Simulation summary

Compound, Space group, Case, Method, Remark, Specific surface energy [J/m2], lab value
(100) MnNi2Zn surface, I4/mmm, 5.6 Å thick film, PET-OMat-S (machine-learned potential), -, 1.89, -
(111) Zr2Ir6B surface, Fm-3m, 13.9 Å thick film, HSE06, doubtful: it includes the strain energy of another functional's geometry, 2.69, -
(10-10) LaScNi2Ga2 surface, P-3m1, 11.0 Å thick film, SOGGA, doubtful: it includes the strain energy of another functional's geometry, 1.82, -
(110) MgHfPtPd surface, F-43m, 4.6 Å thick film, HISS, doubtful: it includes the strain energy of another functional's geometry, 1.47, -
(100) LaPtPdAl2 surface, P4/nmm, 8.7 Å thick film, TM, doubtful: it includes the strain energy of another functional's geometry, 1.51, -
(100) PdNi2 surface, Immm, 3.9 Å thick film, MEAM (force field), -, 1.76, -
(10-10) ScPtNiGa surface, P63mc, 10.8 Å thick film, HISS+SOC, doubtful: it includes the strain energy of another functional's geometry, 2.06, -
Sc2Ni2Zn, Immm, "(010) surface, 5.1 Å film", PBEsol, -, 1.93, -
(10-11) La6Al7 surface, R-3m, 14.9 Å thick film, BLYP, doubtful: it includes the strain energy of another functional's geometry, 0.71, -
BaCu2Si, P63/mmc, "(10-10) surface, 3.6 Å film", r²SCAN+SOC, -, 1.15, -
Pd, R-3m, "(0001) surface, 6.8 Å film", r²SCAN, -, 1.49, "Pd (fcc, Fm-3m): mean surface energy 2.1 J/m²"
Pt2CuGa, I4/mmm, "(100) surface, 4.0 Å film", r²SCAN+SOC, -, 1.82, -